Relaxed structures from a DFT study of P on Zn's site in MgZn7Se8 (F-43m)

They can include metastable forms and reference structures, such as a clean host or a free molecule. Learned potentials proposed many of the starting structures, and made any amorphous part.

A periodic cell (Mg4PSe32Zn27, charge -1), relaxed in r2SCAN:
64
Lattice="0 11.4043 0 -11.4043 0 0 0 0 11.4043" pbc="T T T"
Zn -5.742 0.01 0.025
Zn -8.602 8.573 0.024
Zn -2.855 8.565 0.025
Mg -0.031 0.029 0.063
Zn -0.009 5.646 0.091
Se -1.733 4.445 1.284
Se -9.772 1.396 1.397
Se -7.167 9.987 1.444
Se -4.323 1.408 1.459
Se -7.132 4.268 1.455
Se -10.006 7.16 1.451
Se -4.311 7.222 1.465
Se -1.497 9.968 1.5
P -10.91 3.396 2.297
Zn -8.535 5.735 2.821
Zn -5.729 2.854 2.878
Zn -2.988 5.742 2.888
Zn -5.743 8.588 2.867
Zn -0.04 8.568 2.876
Zn -8.566 11.355 2.945
Zn -2.863 0.031 2.965
Se -7.171 1.445 4.29
Se -1.456 1.434 4.288
Se -9.803 4.303 4.301
Se -4.323 4.267 4.327
Se -1.503 7.149 4.256
Se -7.129 7.167 4.298
Se -4.278 9.929 4.274
Se -10.036 9.977 4.332
Zn -0.156 0.023 5.7
Zn -2.861 2.755 5.694
Zn -5.74 5.708 5.723
Mg -0.039 5.653 5.685
Zn -8.595 8.54 5.725
Zn -2.887 8.543 5.734
Mg -5.717 11.38 5.743
Zn -8.587 2.783 5.774
Se -7.171 4.278 7.134
Se -10.042 1.389 7.155
Se -4.276 1.443 7.192
Se -1.506 4.229 7.169
Se -10 7.148 7.163
Se -4.31 7.127 7.158
Se -7.205 9.936 7.189
Se -1.472 9.959 7.169
Zn -5.739 2.854 8.525
Zn -0.035 2.855 8.564
Zn -8.597 5.702 8.557
Zn -2.854 5.718 8.584
Zn -0.037 8.548 8.579
Zn -5.737 8.554 8.582
Zn -8.591 11.403 8.585
Zn -2.888 11.395 8.586
Se -7.12 1.424 9.95
Se -4.306 4.249 9.903
Se -1.493 1.462 9.974
Se -10.005 4.281 9.973
Se -1.433 7.143 10.001
Se -7.215 7.171 9.959
Se -9.996 9.961 9.972
Se -4.312 9.977 10.008
Zn -2.971 2.83 11.383
Zn -8.522 2.904 11.38
Mg -5.703 5.73 11.391

A periodic cell (Mg8PSe64Zn55, atomic moments summing to 0.6 μB), relaxed in r2SCAN:
128
Lattice="-11.4043 0 11.4043 0 11.4043 11.4043 -11.4043 11.4043 0" pbc="T T T"
Zn -8.551 5.697 2.86
Zn -2.961 5.732 2.895
Zn -11.402 8.549 2.857
Zn -5.712 8.557 2.863
Zn -14.204 11.452 2.946
Zn -8.504 11.304 2.95
Se -12.763 12.899 4.206
Se -4.291 4.242 4.311
Se -7.129 7.119 4.287
Se -10.002 9.954 4.325
Zn -8.552 2.846 5.704
Zn -5.703 5.692 5.714
Mg -0.058 5.67 5.696
Zn -8.546 8.536 5.724
Zn -2.84 8.54 5.73
Zn -14.262 8.561 5.703
Zn -11.508 11.45 5.655
Mg -5.675 11.373 5.732
Zn -14.207 14.158 5.656
Zn -8.517 14.154 5.775
Se -7.139 4.274 7.138
Se -4.267 7.106 7.148
Se -12.838 9.971 7.13
Se -10.004 12.782 7.142
Se -9.947 7.146 7.172
Se -7.148 9.922 7.182
Se -15.653 12.852 7.157
Se -12.882 15.609 7.163
Zn -5.674 2.863 8.529
Zn -11.403 8.566 8.538
Zn -14.265 11.399 8.543
Zn -5.713 14.238 8.542
Zn -11.404 2.852 8.561
Zn -8.558 5.697 8.568
Zn -5.684 8.535 8.576
Zn -8.546 11.386 8.566
Zn -2.837 11.385 8.578
Zn -11.404 14.25 8.557
Zn -14.237 17.088 8.567
Zn -8.571 17.098 8.55
Zn -11.384 19.939 8.565
Se -18.498 12.822 9.944
Se -12.866 12.847 9.947
Se -9.99 4.273 9.995
Se -12.848 7.145 9.957
Se -7.156 7.142 9.961
Se -9.945 9.932 9.951
Se -15.694 9.972 9.974
Se -4.263 9.957 10.001
Se -7.127 12.816 9.983
Se -15.64 15.639 9.958
Se -9.978 15.666 9.984
Se -12.817 18.519 9.989
Zn -8.486 2.862 11.347
Zn -11.455 5.725 11.391
Zn -8.552 8.544 11.406
Zn -14.266 8.557 11.398
Zn -17.102 11.405 11.404
Mg -11.407 11.395 11.402
Zn -5.695 11.399 11.415
Mg -0.039 11.395 11.429
Zn -14.244 14.244 11.406
Zn -8.553 14.244 11.409
Zn -2.933 14.224 11.392
Mg -17.093 17.095 11.413
Zn -11.397 17.094 11.415
Mg -5.72 17.096 11.397
Zn -14.234 19.945 11.426
Zn -8.565 19.947 11.405
Se -13.002 4.374 12.765
Se -9.987 7.121 12.828
Se -15.686 7.175 12.845
Se -18.526 9.961 12.828
Se -7.132 9.971 12.828
Se -21.201 12.767 12.836
Se -15.672 12.814 12.839
Se -12.828 15.667 12.84
Se -9.979 18.522 12.84
Se -12.864 9.935 12.862
Se -4.282 12.801 12.864
Se -9.95 12.85 12.865
Se -18.543 15.637 12.873
Se -7.169 15.639 12.867
Se -15.638 18.55 12.868
Se -12.875 21.347 12.898
P -10.748 3.462 13.608
Zn -8.488 5.767 14.238
Zn -5.675 8.575 14.239
Zn -11.408 8.548 14.254
Zn -14.249 11.388 14.267
Zn -8.553 11.402 14.258
Zn -17.084 14.245 14.266
Zn -11.398 14.249 14.259
Zn -5.709 14.252 14.259
Zn -14.245 17.104 14.265
Se -12.882 7.152 15.644
Se -15.637 9.926 15.662
Se -9.983 9.967 15.681
Se -18.531 12.833 15.671
Se -12.826 12.818 15.688
Se -7.168 12.851 15.656
Se -9.948 15.64 15.655
Se -21.245 15.66 15.688
Se -15.67 15.667 15.694
Se -18.499 18.561 15.685
Se -12.864 18.558 15.658
Se -15.648 21.348 15.651
Zn -8.56 8.55 17.108
Zn -11.402 11.396 17.113
Zn -14.247 14.242 17.122
Zn -17.101 17.104 17.104
Mg -11.407 17.102 17.11
Mg -17.107 22.798 17.108
Se -9.984 12.825 18.541
Se -18.535 15.672 18.528
Se -21.367 18.533 18.54
Se -15.691 18.531 18.533
Se -12.816 9.963 18.552
Se -15.632 12.844 18.583
Se -12.86 15.642 18.572
Se -18.575 21.344 18.564
Zn -8.557 11.401 19.958
Zn -14.263 17.109 19.95
Zn -17.123 19.952 19.96
Se -15.672 15.651 21.328
Se -18.584 18.554 21.345
Se -12.868 12.868 21.37
Se -21.359 21.357 21.367

A periodic cell (Mg8PSe64Zn55, atomic moments summing to 0.5 μB), relaxed in r2SCAN:
128
Lattice="-11.4043 0 11.4043 0 11.4043 11.4043 -11.4043 11.4043 0" pbc="T T T"
P -0.432 2.373 2.403
Zn -5.711 2.861 2.858
Zn -8.55 5.71 2.853
Zn -2.873 5.778 2.906
Zn -11.392 8.554 2.856
Se -4.285 4.295 4.289
Se -7.121 7.132 4.275
Se -9.955 9.976 4.285
Se -12.953 12.745 4.42
Zn -8.555 2.864 5.709
Mg -11.396 5.702 5.708
Zn -5.708 5.726 5.722
Zn -8.53 8.547 5.721
Zn -14.248 8.555 5.691
Zn -2.841 8.565 5.722
Mg -5.681 11.393 5.725
Zn -2.885 2.923 5.782
Zn -11.352 11.386 5.761
Se -7.124 4.283 7.133
Se -4.269 7.137 7.147
Se -12.824 9.963 7.138
Se -9.95 12.852 7.134
Se -9.935 7.158 7.161
Se -7.147 9.942 7.18
Se -15.659 12.859 7.175
Se -12.83 15.684 7.174
Zn -5.687 2.867 8.549
Zn -14.25 5.715 8.544
Zn -17.093 8.567 8.545
Zn -11.385 8.56 8.547
Zn -14.235 11.42 8.548
Zn -8.554 0.006 8.557
Zn -11.399 2.863 8.564
Zn -8.536 5.721 8.561
Zn -5.695 8.555 8.576
Zn -8.544 11.412 8.555
Zn -2.841 11.416 8.577
Zn -11.387 14.267 8.556
Zn -14.236 17.13 8.562
Se -9.94 9.953 9.944
Se -12.845 12.87 9.944
Se -15.629 15.654 9.942
Se -9.952 4.29 9.979
Se -12.822 7.136 9.968
Se -7.151 7.163 9.967
Se -15.663 9.984 9.969
Se -4.266 9.983 9.996
Se -18.497 12.828 9.96
Se -7.124 12.838 9.978
Se -9.958 15.697 9.975
Se -12.812 18.546 9.988
Mg -17.11 5.71 11.402
Zn -11.35 5.761 11.389
Zn -19.946 8.564 11.391
Zn -14.237 8.573 11.394
Zn -8.55 8.567 11.406
Mg -22.793 11.413 11.416
Zn -17.076 11.418 11.397
Mg -11.395 11.407 11.404
Zn -5.703 11.417 11.406
Zn -19.846 14.324 11.368
Zn -14.239 14.267 11.398
Zn -8.552 14.266 11.401
Mg -17.079 17.111 11.406
Zn -11.39 17.113 11.403
Zn -14.24 19.966 11.413
Se -12.917 4.39 12.759
Se -9.955 7.145 12.849
Se -15.643 7.173 12.847
Se -18.494 9.963 12.816
Se -7.131 9.99 12.832
Se -21.146 12.789 12.762
Se -15.658 12.838 12.829
Se -4.276 12.846 12.835
Se -12.817 15.685 12.83
Se -9.965 18.541 12.829
Se -12.857 9.956 12.866
Se -9.943 12.871 12.861
Se -18.52 15.676 12.887
Se -7.16 15.655 12.864
Se -15.63 18.565 12.865
Se -12.852 21.362 12.881
Zn -5.732 8.524 14.236
Zn -17.087 8.555 14.255
Zn -11.402 8.566 14.257
Zn -19.861 11.374 14.301
Zn -14.249 11.409 14.263
Zn -8.558 11.416 14.258
Zn -2.9 11.371 14.265
Zn -17.085 14.25 14.265
Zn -11.398 14.262 14.255
Zn -20 17.058 14.307
Zn -14.245 17.108 14.258
Se -21.419 15.551 15.536
Se -9.943 15.652 15.649
Se -15.69 21.308 15.649
Se -12.834 7.177 15.682
Se -15.634 9.944 15.656
Se -9.976 9.988 15.689
Se -12.824 12.837 15.684
Se -18.53 12.874 15.68
Se -7.166 12.87 15.656
Se -15.664 15.684 15.689
Se -18.546 18.519 15.681
Se -12.849 18.563 15.65
Zn -19.995 14.318 17.039
Mg -22.737 17.055 17.046
Zn -11.404 11.415 17.112
Mg -5.708 11.402 17.106
Zn -14.251 14.26 17.113
Zn -17.105 17.114 17.103
Zn -19.954 19.959 17.107
Se -12.824 9.988 18.548
Se -9.977 12.839 18.541
Se -18.54 15.682 18.511
Se -15.674 18.538 18.526
Se -21.349 18.555 18.548
Se -15.635 12.862 18.576
Se -12.854 15.65 18.57
Se -18.568 21.353 18.569
Zn -17.124 14.258 19.929
Zn -19.935 17.127 19.94
Zn -22.791 19.956 19.944
Se -15.68 15.671 21.314
Se -18.551 18.577 21.342
Se -21.349 21.348 21.346
Se -12.856 12.878 21.368
Zn -14.301 14.284 22.767

A periodic cell (Mg8PSe64Zn55, atomic moments summing to 0.6 μB), relaxed in r2SCAN:
128
Lattice="-11.4043 0 11.4043 0 11.4043 11.4043 -11.4043 11.4043 0" pbc="T T T"
Zn -8.548 5.706 2.845
Zn -11.383 8.553 2.846
Zn -5.706 2.854 2.856
P -0.586 3.481 3.508
Se -9.938 9.974 4.248
Se -4.272 4.275 4.272
Se -7.125 7.127 4.274
Se -12.908 12.725 4.377
Mg -11.391 5.696 5.699
Zn -5.702 5.706 5.7
Mg -0.017 5.657 5.661
Zn -14.236 8.558 5.687
Zn -8.546 8.554 5.7
Zn -2.842 8.551 5.71
Zn -11.331 11.34 5.725
Mg -5.685 11.384 5.712
Zn -8.471 14.179 5.728
Zn -14.311 14.252 5.763
Se -7.128 4.275 7.123
Se -4.264 7.114 7.135
Se -12.82 9.964 7.138
Se -9.954 12.813 7.145
Se -9.938 7.157 7.156
Se -7.144 9.926 7.169
Se -15.695 12.85 7.201
Se -12.856 15.627 7.177
Zn -14.233 5.712 8.538
Zn -17.093 8.554 8.539
Zn -11.383 8.555 8.549
Zn -19.944 11.392 8.55
Zn -14.248 11.409 8.55
Zn -11.393 2.853 8.551
Zn -5.731 2.862 8.584
Zn -8.547 5.7 8.551
Zn -5.688 8.538 8.566
Zn -8.519 11.386 8.572
Zn -11.393 14.246 8.571
Zn -14.239 17.101 8.566
Se -9.929 9.94 9.949
Se -15.631 15.637 9.949
Se -9.941 4.248 9.971
Se -12.816 7.13 9.976
Se -7.147 7.142 9.951
Se -15.67 9.973 9.967
Se -4.257 9.964 9.982
Se -18.539 12.816 9.984
Se -12.852 12.849 9.951
Se -7.107 12.828 9.986
Se -9.96 15.675 9.973
Se -12.808 18.526 9.976
Zn -11.323 5.728 11.345
Zn -19.93 8.564 11.381
Zn -14.252 8.557 11.398
Zn -8.518 8.559 11.396
Zn -17.101 11.402 11.395
Mg -11.393 11.39 11.405
Zn -5.687 11.39 11.4
Zn -14.244 14.248 11.41
Zn -8.546 14.249 11.405
Zn -2.843 14.204 11.361
Mg -17.079 17.098 11.403
Zn -11.385 17.105 11.404
Zn -14.228 19.953 11.4
Mg -22.703 11.452 11.455
Zn -20.003 14.164 11.463
Se -12.874 4.359 12.761
Se -9.95 7.145 12.816
Se -15.684 7.188 12.837
Se -18.529 9.985 12.818
Se -7.107 9.975 12.837
Se -15.665 12.816 12.827
Se -4.27 12.83 12.828
Se -18.524 15.612 12.831
Se -12.813 15.675 12.828
Se -9.955 18.533 12.816
Se -12.818 21.346 12.834
Se -12.855 9.937 12.859
Se -9.939 12.853 12.859
Se -7.155 15.643 12.858
Se -15.625 18.561 12.861
Se -21.418 12.961 12.954
Zn -8.455 5.732 14.16
Zn -14.302 5.76 14.239
Zn -2.85 11.36 14.193
Zn -19.997 11.472 14.152
Zn -17.082 19.949 14.25
Zn -17.123 8.579 14.255
Zn -11.4 8.555 14.256
Zn -14.248 11.4 14.255
Zn -8.549 11.399 14.25
Zn -17.086 14.246 14.266
Zn -11.394 14.25 14.253
Zn -14.233 17.109 14.251
Se -12.864 7.167 15.64
Se -15.637 9.937 15.65
Se -18.536 12.822 15.627
Se -7.16 12.855 15.644
Se -9.938 15.643 15.641
Se -12.842 18.564 15.643
Se -15.639 21.345 15.639
Se -9.969 9.968 15.676
Se -12.818 12.822 15.677
Se -21.197 15.687 15.665
Se -15.652 15.672 15.676
Se -18.507 18.523 15.676
Zn -11.395 11.4 17.105
Mg -5.707 11.394 17.101
Zn -14.241 14.243 17.111
Zn -8.552 14.253 17.104
Zn -17.074 17.099 17.097
Zn -19.965 19.933 17.1
Se -12.818 9.97 18.535
Se -9.968 12.821 18.528
Se -18.506 15.676 18.535
Se -21.368 18.537 18.539
Se -15.66 18.531 18.522
Se -18.566 21.329 18.549
Se -15.629 12.849 18.57
Se -12.85 15.643 18.559
Zn -19.958 17.112 19.933
Zn -14.233 11.398 19.967
Zn -17.079 14.247 19.96
Zn -22.785 19.955 19.951
Se -15.625 15.65 21.346
Se -18.554 18.557 21.326
Se -21.34 21.348 21.346
Se -12.817 12.833 21.353
Mg -17.109 17.097 22.792

A periodic cell (Mg4PSe32Zn27, charge +3), relaxed in HSE06 with forces of up to 0.11 eV/Å left:
64
Lattice="0 11.4043 0 -11.4043 0 0 0 0 11.4043" pbc="T T T"
Se -4.308 1.429 1.43
Se -9.982 7.171 1.418
Se -1.442 9.936 1.438
Se -7.146 10 1.429
Se -1.304 4.155 1.545
Se -7.138 4.25 1.451
Se -4.222 7.138 1.457
Se -10.067 1.581 1.576
Zn -8.497 5.782 2.719
Zn -2.928 11.32 2.719
Zn -5.705 2.856 2.847
Zn -5.702 8.547 2.846
Zn -0.02 8.556 2.845
P -0.007 2.853 2.853
Zn -2.921 5.775 2.987
Zn -8.487 11.313 2.986
Se -1.304 1.552 4.146
Se -10.062 4.129 4.121
Se -7.143 1.464 4.236
Se -4.231 9.967 4.245
Se -4.307 4.272 4.274
Se -7.154 7.106 4.265
Se -1.442 7.182 4.254
Se -9.988 9.946 4.279
Mg -5.694 0.001 5.7
Zn -5.716 5.716 5.712
Mg -0.058 5.731 5.719
Zn -8.54 8.542 5.722
Zn -2.865 8.554 5.716
Zn -8.485 2.714 5.794
Zn -2.927 2.982 5.786
Zn -11.286 11.324 5.782
Se -4.23 1.457 7.139
Se -7.147 4.273 7.106
Se -9.955 7.144 7.135
Se -4.281 7.13 7.126
Se -7.158 9.96 7.146
Se -1.431 9.994 7.112
Se -9.989 1.423 7.162
Se -1.443 4.265 7.17
Zn -8.538 5.73 8.536
Zn -5.713 8.559 8.547
Zn -5.703 2.855 8.558
Zn -0.021 2.857 8.551
Zn -2.861 5.719 8.557
Zn -11.397 8.55 8.555
Zn -8.54 11.383 8.565
Zn -2.865 11.389 8.552
Se -1.443 1.447 9.924
Se -9.98 4.284 9.935
Se -7.157 7.162 9.946
Se -7.154 1.437 10.001
Se -4.225 4.246 9.967
Se -1.421 7.109 9.999
Se -9.955 9.97 9.961
Se -4.281 9.979 9.977
Zn -2.924 2.714 11.327
Zn -8.498 2.981 11.326
Zn -11.281 5.767 11.338
Mg -5.692 5.718 11.39
Zn -8.539 8.571 11.378
Zn -2.861 8.55 11.39
Zn -5.716 11.393 11.391
Mg -0.058 11.386 11.374

A periodic cell (Mg4PSe32Zn27, charge +2, net moment 1 μB), relaxed in HSE06 with forces of up to 0.19 eV/Å left:
64
Lattice="0 11.4043 0 -11.4043 0 0 0 0 11.4043" pbc="T T T"
Se -4.283 1.435 1.423
Se -1.479 4.302 1.39
Se -9.985 7.133 1.417
Se -4.249 7.167 1.439
Se -1.434 9.935 1.438
Se -7.137 9.987 1.415
Se -7.141 4.242 1.453
Se -9.983 1.502 1.571
Zn -5.697 2.844 2.849
P -0.001 2.863 2.834
Zn -8.522 5.735 2.771
Zn -0.01 8.538 2.844
Zn -5.704 8.559 2.842
Zn -2.878 11.361 2.753
Zn -2.908 5.757 2.897
Zn -8.491 11.321 2.951
Se -7.137 1.447 4.248
Se -1.31 1.489 4.21
Se -9.981 4.125 4.199
Se -1.448 7.155 4.243
Se -4.221 9.968 4.232
Se -4.283 4.272 4.26
Se -7.144 7.111 4.262
Se -9.978 9.944 4.277
Zn -2.881 2.943 5.742
Zn -5.706 5.705 5.698
Mg -0.029 5.709 5.705
Zn -8.537 8.536 5.719
Zn -2.853 8.549 5.697
Mg -5.679 11.395 5.705
Zn -8.491 2.745 5.778
Zn -11.31 11.341 5.759
Se -4.223 1.461 7.135
Se -7.136 4.28 7.113
Se -9.949 7.139 7.142
Se -4.279 7.13 7.114
Se -7.152 9.955 7.148
Se -1.431 9.99 7.111
Se -9.979 1.417 7.155
Se -1.435 4.256 7.165
Zn -5.704 2.853 8.544
Zn -2.858 5.717 8.544
Zn -11.394 8.558 8.543
Zn -5.706 8.552 8.547
Zn -0.01 2.849 8.562
Zn -8.551 5.707 8.553
Zn -8.539 11.381 8.566
Zn -2.854 11.4 8.552
Se -1.446 1.453 9.944
Se -4.249 4.257 9.935
Se -7.16 7.157 9.941
Se -7.143 1.432 9.989
Se -9.987 4.276 9.968
Se -1.426 7.133 9.967
Se -9.951 9.96 9.962
Se -4.281 9.986 9.969
Zn -2.907 2.798 11.341
Zn -8.521 2.926 11.365
Zn -11.366 5.741 11.357
Mg -5.696 5.711 11.389
Zn -8.551 8.548 11.389
Zn -2.858 8.556 11.382
Zn -5.705 11.4 11.393
Mg -0.029 11.397 11.39

A periodic cell (Mg4PSe32Zn27, charge +1), relaxed in HSE06 with forces of up to 0.12 eV/Å left:
64
Lattice="0 11.4043 0 -11.4043 0 0 0 0 11.4043" pbc="T T T"
Se -1.613 4.375 1.323
Se -4.283 1.428 1.409
Se -9.992 7.1 1.42
Se -4.276 7.199 1.429
Se -1.434 9.931 1.441
Se -7.125 9.964 1.404
Se -9.891 1.382 1.524
Se -7.15 4.232 1.457
P -11.347 2.884 2.8
Zn -8.535 5.704 2.819
Zn -0.002 8.526 2.846
Zn -5.701 8.57 2.846
Zn -2.846 11.392 2.769
Zn -5.696 2.838 2.852
Zn -2.929 5.762 2.852
Zn -8.475 11.306 2.927
Se -1.304 1.481 4.211
Se -1.459 7.144 4.236
Se -4.204 9.97 4.225
Se -7.128 1.435 4.255
Se -9.9 4.163 4.298
Se -4.284 4.28 4.264
Se -7.126 7.117 4.263
Se -9.967 9.932 4.28
Zn -2.848 2.921 5.705
Zn -5.704 5.703 5.703
Mg -0.011 5.706 5.703
Zn -8.532 8.525 5.718
Zn -2.842 8.551 5.693
Zn -11.317 11.366 5.727
Mg -5.665 11.388 5.707
Zn -8.48 2.763 5.784
Se -4.203 1.464 7.127
Se -7.127 4.283 7.128
Se -4.274 7.136 7.108
Se -7.144 9.944 7.148
Se -1.414 9.996 7.098
Se -9.968 1.41 7.162
Se -1.435 4.249 7.166
Se -9.94 7.138 7.152
Zn -5.701 2.843 8.523
Zn -2.856 5.718 8.538
Zn -5.701 8.544 8.55
Zn -11.391 8.561 8.529
Zn -2.839 11.401 8.546
Zn -0.003 2.845 8.57
Zn -8.56 5.687 8.57
Zn -8.531 11.375 8.566
Se -4.276 4.261 9.895
Se -7.161 7.152 9.94
Se -1.426 7.152 9.941
Se -7.124 1.425 9.974
Se -1.458 1.456 9.955
Se -9.991 4.267 9.997
Se -9.939 9.939 9.952
Se -4.272 9.984 9.957
Zn -2.926 2.846 11.337
Zn -8.534 2.864 11.391
Mg -5.7 5.702 11.393
Zn -0.039 5.716 11.38
Zn -8.559 8.523 11.402
Zn -2.853 8.556 11.377
Zn -5.7 11.391 11.389
Mg -0.005 11.39 11.387

A periodic cell (Mg4PSe32Zn27, net moment 1 μB), relaxed in HSE06 with forces of up to 0.14 eV/Å left:
64
Lattice="0 11.4043 0 -11.4043 0 0 0 0 11.4043" pbc="T T T"
Mg -0.021 0.002 0.032
Zn -8.586 8.523 0.01
Zn -5.706 11.386 0.007
Se -1.635 4.377 1.312
Se -4.286 1.393 1.443
Se -10.003 7.092 1.432
Se -4.282 7.188 1.442
Se -7.141 9.956 1.418
Se -9.805 1.384 1.458
Se -7.14 4.239 1.451
Se -1.462 9.942 1.471
P -10.958 3.26 2.432
Zn -8.492 5.738 2.834
Zn -2.801 0.036 2.91
Zn -5.696 2.833 2.855
Zn -2.945 5.726 2.868
Zn -0.014 8.533 2.854
Zn -5.698 8.576 2.853
Zn -8.507 11.301 2.949
Se -1.346 1.502 4.189
Se -1.468 7.125 4.243
Se -4.231 9.947 4.241
Se -7.131 1.421 4.268
Se -9.802 4.236 4.304
Se -4.286 4.247 4.295
Se -7.109 7.148 4.284
Se -10.009 9.949 4.309
Zn -0.082 0.035 5.652
Zn -2.804 2.779 5.654
Zn -5.708 5.682 5.701
Mg -0.022 5.658 5.687
Zn -8.565 8.531 5.72
Zn -2.855 8.538 5.704
Mg -5.671 11.371 5.725
Zn -8.506 2.744 5.792
Se -10.011 1.379 7.142
Se -7.14 4.273 7.136
Se -9.966 7.119 7.145
Se -4.283 7.117 7.122
Se -1.429 9.973 7.12
Se -4.231 1.448 7.151
Se -1.463 4.218 7.15
Se -7.163 9.933 7.161
Zn -5.7 2.835 8.522
Zn -2.849 5.69 8.538
Zn -11.402 8.559 8.53
Zn -0.015 2.834 8.561
Zn -8.585 5.676 8.573
Zn -5.714 8.53 8.559
Zn -8.566 11.374 8.564
Zn -2.855 11.386 8.557
Se -7.107 1.402 9.948
Se -4.283 4.249 9.907
Se -1.434 7.154 9.939
Se -1.466 1.446 9.969
Se -10.004 4.256 10.007
Se -7.181 7.14 9.953
Se -9.97 9.947 9.973
Se -4.284 9.966 9.975
Zn -2.944 2.822 11.368
Zn -8.494 2.852 11.362
Mg -5.695 5.701 11.395
Zn -0.064 5.707 11.386
Zn -2.847 8.553 11.402

A periodic cell (Mg4PSe32Zn27, charge -1), relaxed in HSE06:
64
Lattice="0 11.4043 0 -11.4043 0 0 0 0 11.4043" pbc="T T T"
Zn -5.711 0 0.021
Mg -0.03 0.062 0.059
Zn -10.865 5.098 0.645
Se -1.833 4.571 1.174
Se -9.815 1.524 1.406
Se -7.135 4.299 1.445
Se -7.205 10.034 1.424
Se -4.319 1.416 1.458
Se -9.937 7.191 1.493
Se -4.324 7.281 1.454
Se -1.492 9.983 1.473
P -11.046 3.405 2.331
Zn -5.75 8.655 2.843
Zn -8.598 0.005 2.924
Zn -2.832 0.052 2.947
Zn -5.715 2.885 2.859
Zn -8.424 5.841 2.879
Zn -3.007 5.775 2.885
Zn -0.058 8.578 2.867
Se -9.82 4.33 4.213
Se -7.179 1.479 4.264
Se -1.428 1.458 4.285
Se -4.319 4.285 4.329
Se -7.08 7.228 4.343
Se -1.506 7.167 4.257
Se -10.044 10.005 4.312
Se -4.277 9.977 4.264
Mg -5.72 0.019 5.723
Zn -0.139 0.039 5.707
Zn -8.598 2.818 5.738
Zn -2.832 2.797 5.691
Zn -5.712 5.725 5.743
Mg -0.032 5.681 5.676
Zn -8.61 8.583 5.728
Zn -2.893 8.576 5.726
Se -10.043 1.432 7.145
Se -7.204 4.317 7.112
Se -4.276 1.476 7.169
Se -1.492 4.27 7.164
Se -10.017 7.184 7.152
Se -4.296 7.152 7.159
Se -7.2 9.978 7.17
Se -1.477 9.989 7.157
Zn -5.747 2.896 8.489
Zn -8.61 0.015 8.566
Zn -2.892 0.017 8.573
Zn -0.058 2.877 8.571
Zn -8.601 5.766 8.552
Zn -2.806 5.795 8.62
Zn -0.117 8.538 8.604
Zn -5.724 8.59 8.56
Se -7.079 1.4 9.918
Se -4.323 4.285 9.866
Se -1.504 1.486 9.982
Se -9.936 4.252 9.954
Se -7.189 7.195 9.951
Se -10.017 9.99 9.961
Se -4.295 9.989 9.996
Se -1.366 7.096 10.05
Zn -8.422 2.867 11.303
Zn -3.004 2.858 11.373
Mg -5.677 5.752 11.392
Zn -2.805 8.527 11.351
Zn -8.603 8.591 11.38

A periodic cell (Mg4PSe32Zn27, charge +3), relaxed in DD-RSH-CAM:
64
Lattice="0 11.4043 0 -11.4043 0 0 0 0 11.4043" pbc="T T T"
Se -4.306 1.428 1.428
Se -7.135 4.257 1.445
Se -9.982 7.166 1.419
Se -1.439 9.941 1.433
Se -7.149 9.997 1.425
Se -1.293 4.154 1.549
Se -4.225 7.135 1.452
Se -10.07 1.595 1.586
Zn -8.494 5.783 2.725
Zn -2.922 11.325 2.724
Zn -5.705 2.858 2.845
Zn -5.703 8.548 2.845
Zn -0.02 8.554 2.844
P -0.022 2.848 2.851
Zn -2.918 5.774 2.98
Zn -8.487 11.315 2.98
Se -10.073 4.114 4.105
Se -7.139 1.46 4.242
Se -1.299 1.554 4.151
Se -4.232 9.968 4.248
Se -4.305 4.274 4.274
Se -7.153 7.11 4.273
Se -1.441 7.177 4.258
Se -9.99 9.945 4.277
Zn -5.715 5.716 5.715
Mg -0.055 5.728 5.715
Zn -8.541 8.544 5.725
Zn -2.866 8.553 5.72
Mg -5.691 11.401 5.704
Zn -8.487 2.722 5.792
Zn -2.924 2.978 5.784
Zn -11.29 11.326 5.78
Se -4.233 1.453 7.139
Se -7.149 4.277 7.109
Se -9.96 7.136 7.13
Se -4.283 7.128 7.128
Se -7.15 9.963 7.144
Se -1.431 9.993 7.113
Se -9.991 1.426 7.161
Se -1.438 4.269 7.165
Zn -8.54 5.73 8.54
Zn -5.71 8.559 8.548
Zn -5.704 2.857 8.558
Zn -0.019 2.859 8.552
Zn -2.862 5.72 8.555
Zn -11.4 8.55 8.556
Zn -8.541 11.381 8.562
Zn -2.866 11.385 8.553
Se -1.442 1.444 9.929
Se -9.982 4.283 9.941
Se -7.151 7.157 9.949
Se -7.153 1.429 9.996
Se -4.226 4.251 9.971
Se -1.426 7.109 9.997
Se -9.961 9.976 9.97
Se -4.283 9.978 9.978
Zn -2.921 2.721 11.33
Zn -8.493 2.977 11.323
Zn -11.287 5.77 11.336
Mg -5.688 5.721 11.385
Zn -8.54 8.567 11.376
Zn -2.862 8.551 11.387
Zn -5.716 11.391 11.39
Mg -0.056 11.392 11.378
